- aqueous cleavage of the Si-O bond of Si(OH)3-OH by F⁻ with NH4⁺, with 3 extra water molecules treated explicitly, 1 mol L⁻¹ preassembled etchant, via an associative pathway: DLPNO-CCSD(T)/CBS//B3LYP-D4 plus ωB97M-V/SMD solvation (remark: this method missed its lab check) free energy of activation ΔG_act (25 °C, max. rise from reactants or any prior minimum) 52.0 kJ/mol, log10(k_Eyring/s⁻¹) per bond at 25 °C with 1 mol/L pre-associated etchant 3.7
- Si(GeH3)2(OH)-SiH3 + H2O2 reaction in water (Si-Si bond oxidation, SiGe cluster model), pathway other than the lowest located, oxidation via two or more elementary steps, 3 additional waters treated explicitly, 1 molar etchant: ωB97M-V/SMD//B3LYP-D4 (remark: this method missed its lab check) free energy of activation ΔG_act (25 °C, max. rise from reactants or any prior minimum) 118.4 kJ/mol
- Al-O cleavage by aqueous acetic acid in an Al(OH)2(H2O)-OAl(OH)2(H2O) cluster representing Al2O3, 3 additional explicit water molecules, 1 M etchant, pathway in which the metal first binds the incoming group: PBE0-D3(BJ)/SMD//B3LYP-D4 (remark: this method missed its lab check; the metal has fewer neighbors than in many solids, so may react far more easily than its film; the metal may hold too few waters; ωB97M-V's barriers on metals are below measured ones; forms with a further bridge, which can be much lower, were left out) free energy of activation ΔG_act (25 °C, max. rise from reactants or any prior minimum) 49.4 kJ/mol, base-10 logarithm of the per-bond Eyring rate in s⁻¹ at 25 °C and an etchant concentration of 1 mol L⁻¹ 4.1
- the aqueous cleavage of the Sn-O bond of Sn(OH)3-OSn(OH)2CH3 (a cluster model of a tin-oxo resist) by F⁻, 3 further explicit waters, etchant at 1 mol/L, a path on which the metal first binds the new group: LC-ωPBE-D3(BJ)/SMD//B3LYP-D4 (remark: this method missed its lab check; the metal has fewer neighbors than in many solids, so may react far more easily than its film; the metal may hold too few waters; ωB97M-V's barriers on metals are below measured ones; forms with a further bridge, which can be much lower, were left out) free energy of activation ΔG_act (25 °C, max. rise from reactants or any prior minimum) 49.5 kJ/mol, base-10 logarithm of the per-bond Eyring rate in s⁻¹ at 25 °C and an etchant concentration of 1 mol L⁻¹ 4.1
- aqueous cleavage of the Si-O bond of Si(CH(CH3)2)(OH)2-OSiH3 (a cluster model of a low-k film or a silane's monolayer) by HF with H3O⁺, associative route in 1 M pre-associated etchant with 3 extra explicit solvent waters, an alternative to the lowest-lying route located: ωB97M-V/SMD//B3LYP-D4 (remark: this method missed its lab check) free energy of activation ΔG_act (25 °C, max. rise from reactants or any prior minimum) 70.9 kJ/mol
- Si-O bond breaking by H2O in the water-solvated Si(OSiH3)F2-OSiH3 cluster model of SiO2, competing associative path, not the lowest found, 3 extra explicit waters, pure water: LC-ωPBE-D3(BJ)/SMD//B3LYP-D4 (remark: this method missed its lab check) free energy of activation ΔG_act (25 °C, max. rise from reactants or any prior minimum) 43.6 kJ/mol
- Si(GeH3)(SiH3)(OH)-SiH3 + H2O2 reaction in water (Si-Si bond oxidation, SiGe cluster model), 1 M etchant, +3 explicit H2O, multi-step oxidation: ωB97M-V/C-PCM//B3LYP-D4 (remark: this method missed its lab check) free energy of activation ΔG_act (25 °C, max. rise from reactants or any prior minimum) 113.5 kJ/mol, base-10 logarithm of the per-bond Eyring rate in s⁻¹ at 25 °C and an etchant concentration of 1 mol L⁻¹ -7.1
- aqueous Ge(OH)F2-OGe(OH)3 + HCl reaction (Ge–O cleavage, GeO2 cluster model), associative route in 1 M pre-associated etchant with 3 extra explicit solvent waters, an alternative to the lowest-lying route located: ωB97M-V/SMD//B3LYP-D4 (remark: this method missed its lab check) free energy of activation ΔG_act (25 °C, max. rise from reactants or any prior minimum) 25.8 kJ/mol
- H3O⁺-mediated Si–N hydrolysis in the SiN_x cluster model Si(OH)3-NH2 in aqueous acid, 6 additional explicit water molecules, 1 M etchant, associative pathway, not the lowest path found: LC-ωPBE-D3(BJ)/SMD//B3LYP-D4 (remark: this method missed its lab check; ωB97M-V's Si-N barriers are far below those from measured etch rates) free energy of activation ΔG_act (25 °C, max. rise from reactants or any prior minimum) 35.9 kJ/mol
- GeH2(OH)-GeH3 + HF reaction in water (Ge-Ge cleavage, Ge cluster model), 3 additional explicit waters, etchant concentration 1 mol/L, direct mechanism with no adduct formation, alternative to the lowest-energy path located: ωB97M-V/C-PCM//B3LYP-D4 (remark: this method missed its lab check; ωB97M-V's barriers for Ge and SiGe are far above those from measured etch rates) free energy of activation ΔG_act (25 °C, max. rise from reactants or any prior minimum) 152.9 kJ/mol
- Si–Si backbond cleavage by aqueous OH⁻ at SiF-Si in the H-terminated Si9 dimer cluster model of Si(100), 3 added explicit waters, c(etchant) = 1 mol/L, along the associative path: r²SCAN-D4/SMD//B3LYP-D4 (remark: this method missed its lab check) free energy of activation ΔG_act (25 °C, max. rise from reactants or any prior minimum) 33.2 kJ/mol, base-10 logarithm of the per-bond Eyring rate in s⁻¹ at 25 °C and an etchant concentration of 1 mol L⁻¹ 7.0
- the aqueous cleavage of the Hf-O bond of Hf(OH)3-OTi(OH)3 (a cluster model of doped or mixed HfO2) by H3PO4, 3 further explicit waters, etchant at 1 mol/L, an alternative to the lowest path found, a path on which the metal first binds the new group: ωB97M-V/C-PCM//B3LYP-D4 (remark: this method missed its lab check; rough, as a constrained structure stands in for a saddle; the metal has fewer neighbors than in many solids, so may react far more easily than its film; the metal may hold too few waters; ωB97M-V's barriers on metals are below measured ones; forms with a further bridge, which can be much lower, were left out) free energy of activation ΔG_act (25 °C, max. rise from reactants or any prior minimum) 122.3 kJ/mol
- Ge–H bond oxidation in Ge(GeH3)F2-H (germanium cluster model) by aqueous H2O2, 1 M etchant, +3 explicit H2O, multi-step oxidation: r²SCAN-D4/SMD//B3LYP-D4 (remark: this method missed its lab check; ωB97M-V's barriers for Ge and SiGe are far above those from measured etch rates) free energy of activation ΔG_act (25 °C, max. rise from reactants or any prior minimum) 87.5 kJ/mol, base-10 logarithm of the per-bond Eyring rate in s⁻¹ at 25 °C and an etchant concentration of 1 mol L⁻¹ -2.5
- aqueous Si(OH)2F-OSiH3 + HCl reaction (Si–O cleavage, SiO2 cluster model), 3 further explicit waters, etchant at 1 mol/L, its parts already together, a second alternative to the lowest path found, associative path: PBE0-D3(BJ)/SMD//B3LYP-D4 (remark: this method missed its lab check) free energy of activation ΔG_act (25 °C, max. rise from reactants or any prior minimum) 91.8 kJ/mol
- aqueous oxidation of the Si-Sb bond of SiH2(OH)-SbH2 (a cluster model of antimony-doped silicon) by H2O2, 1 M etchant plus 3 more explicit water molecules, one-step oxidation channel, not the lowest channel identified: ωB97M-V/SMD//B3LYP-D4 (remark: this method missed its lab check) free energy of activation ΔG_act (25 °C, max. rise from reactants or any prior minimum) 99.8 kJ/mol
- reaction of HCl with the aluminum silicate model compound Al(OH)2(H2O)-OSi(OH)3 to break the Al–O bond under aqueous conditions, explicit solvation by 3 extra waters, 1 molar etchant in preassociated form, bond from metal to entering group formed first: ωB97M-V/C-PCM//B3LYP-D4 (remark: this method missed its lab check; the metal has fewer neighbors than in many solids, so may react far more easily than its film; the metal may hold too few waters; ωB97M-V's barriers on metals are below measured ones; forms with a further bridge, which can be much lower, were left out) free energy of activation ΔG_act (25 °C, max. rise from reactants or any prior minimum) 40.7 kJ/mol, log10(k_Eyring/s⁻¹) per bond at 25 °C with 1 mol/L pre-associated etchant 5.7